Computed values

rhombohedral LaAlO₃(01-12) on top of CaI₂(0001)
functional: r²SCAN+rVV10
minimum interfacial distance: 3.18 angstrom

TaMoN(001) on top of ScNbO₄(010)
functional: r²SCAN+rVV10
minimum interfacial distance: 2.08 angstrom
interface dipole potential step ΔV: -0.911 eV

PtSe₂(0001) on top of SrNiF₆(11-20)
functional: r²SCAN+rVV10
minimum interfacial distance: 2.67 angstrom
interface dipole potential step ΔV: -2.58 eV

P-3m1 Sb2Te(0001) on F-43m AlSb(110)
functional: r²SCAN+rVV10
minimum interfacial distance: 2.72 angstrom
interface dipole potential step ΔV: -0.266 eV

TcP₃(100) on top of InAs(100)
functional: r²SCAN+rVV10
minimum interfacial distance: 2.26 angstrom
interface dipole potential step ΔV: -0.128 eV

TiH₂(101) on top of Ca₂Al₂O₅(110)
functional: r²SCAN+rVV10
minimum interfacial distance: 1.87 angstrom
interface dipole potential step ΔV: 1.13 eV

BaMoO₃(100) on top of monoclinic HfO₂(111)
functional: r²SCAN+rVV10
minimum interfacial distance: 2.06 angstrom
interface dipole potential step ΔV: -0.533 eV

Ta₂N(10-10) on top of MgCN₂(01-12)
functional: r²SCAN+rVV10
minimum interfacial distance: 2.14 angstrom
interface dipole potential step ΔV: 1.09 eV

Pm-3m Ti3InN(110) on P63/mmc MoS2(0001)
functional: r²SCAN+rVV10
minimum interfacial distance: 2.32 angstrom
interface dipole potential step ΔV: -1.50 eV

RuO₂(100) on top of Ga₂Se₃(010)
functional: r²SCAN+rVV10
minimum interfacial distance: 1.85 angstrom
interface dipole potential step ΔV: 0.535 eV

TiSi(210) on top of ScAlN₂(010) [wurtzite (10-10)]
functional: r²SCAN+rVV10
minimum interfacial distance: 1.84 angstrom
interface dipole potential step ΔV: 2.23 eV

Fm-3m ZrN(100) on P-3m1 HfS2(0001)
functional: r²SCAN+rVV10
minimum interfacial distance: 2.67 angstrom
interface dipole potential step ΔV: -3.02 eV

Nb(100) on top of BeSe(100)
functional: r²SCAN+rVV10
minimum interfacial distance: 2.53 angstrom
interface dipole potential step ΔV: -0.119 eV

WSi₂(001) on top of NaF(100)
functional: r²SCAN+rVV10
minimum interfacial distance: 2.76 angstrom
interface dipole potential step ΔV: 1.45 eV

cubic CdS(110) on top of LaSb₅O₁₂(10-14)
functional: r²SCAN+rVV10
minimum interfacial distance: 1.66 angstrom

YPt₂(110) on top of GdAlO₃(001)
functional: r²SCAN+rVV10
minimum interfacial distance: 2.17 angstrom
interface dipole potential step ΔV: 0.279 eV

C2/m CoGe(110) on P-62m CaAgAs(0001)
functional: r²SCAN+rVV10
minimum interfacial distance: 2.32 angstrom
interface dipole potential step ΔV: 2.19 eV

tetragonal YSi₂(101) on top of Ca₂Sn(001)
functional: r²SCAN+rVV10
minimum interfacial distance: 2.72 angstrom
interface dipole potential step ΔV: 1.87 eV

MnIr(110) on top of RbNdO₂(10-14)
functional: r²SCAN+rVV10
minimum interfacial distance: 1.94 angstrom
interface dipole potential step ΔV: 3.07 eV

hexagonal NbN(10-12) on top of BaZrO₃(100), lattice match 2
functional: r²SCAN+rVV10
minimum interfacial distance: 2.09 angstrom
interface dipole potential step ΔV: 1.01 eV

Cmcm BaPd(010) on F-43m BAs(110)
functional: r²SCAN+rVV10
minimum interfacial distance: 2.72 angstrom
interface dipole potential step ΔV: -2.53 eV

Fd-3m LiZn(100) on Pbam PbZrO3(001)
functional: r²SCAN+rVV10
minimum interfacial distance: 1.84 angstrom
interface dipole potential step ΔV: 0.796 eV

ZrSi(001) on top of Sc₄C₃(110), lattice match 2
functional: r²SCAN+rVV10
minimum interfacial distance: 1.81 angstrom
interface dipole potential step ΔV: 0.630 eV

Ag(100) on top of KBr(100)
functional: r²SCAN+rVV10
minimum interfacial distance: 3.22 angstrom
interface dipole potential step ΔV: 1.20 eV